DFT results

bare NiAl (110) substrate, Se atom (bonded to 2 H, and to Ni of the surface) of intact adsorbed H2Se, areal coverage of 1.08 per square nanometer | r2SCAN ΔSCF on r2SCAN+rVV10 geometries (remark: its lab check passed, but had no case like this; its calibration, in a metal, may not carry over; at best metastable, as a reacted form is lower) | core-level Se 3d5/2 binding energy (from the Fermi level, calibrated to one measured line) 56.25 eV
clean Rh(111) surface, Se atom (bonded to 3 Rh of the surface) of reacted H2Se (split into Se (on Rh) and 2 × H (on Rh)), areal coverage of 1.01 per square nanometer | RPBE ΔSCF on r2SCAN+rVV10 geometries (remark: its lab check passed, but had no case like this; its calibration, in a metal, may not carry over; other products may be lower) | core-level Se 3d5/2 binding energy (from the Fermi level, calibrated to one measured line) 53.99 eV
bare CoSi2(111), ending in a Si-Co-Si trilayer, Se atom (bonded to 2 H, and to Co of the surface) of intact adsorbed H2Se, coverage 0.91 per nm² | PBEsol ΔSCF on r2SCAN+rVV10 geometries (remark: its lab check passed, but had no case like this; its calibration, in a metal, may not carry over; at best metastable, as a reacted form is lower) | core-level Se 3d5/2 binding energy (from the Fermi level, calibrated to one measured line) 55.84 eV
bare (0001) surface of α-Al2O3, Se atom (in HSe; bonded to H, and to Al of the surface) of reacted H2Se (split into HSe (on Al) and H (on O)), areal coverage of 0.73 per square nanometer | HSE06 ΔSCF on r2SCAN+rVV10 geometries (remark: its lab check passed, but had no case like this; its calibration, in a metal, may not carry over; other products may be lower) | core-level Se 3d5/2 binding energy (from the vacuum level of the adsorbate-free surface, calibrated to one measured line) 59.43 eV
clean Cu(111) surface, Se atom (bonded to 2 H, and to Cu of the surface) of intact adsorbed H2Se, areal coverage of 1.14 per square nanometer | PBEsol ΔSCF on r2SCAN+rVV10 geometries (remark: its lab check passed, but had no case like this; its calibration, in a metal, may not carry over) | core-level Se 3d5/2 binding energy (from the Fermi level, calibrated to one measured line) 55.93 eV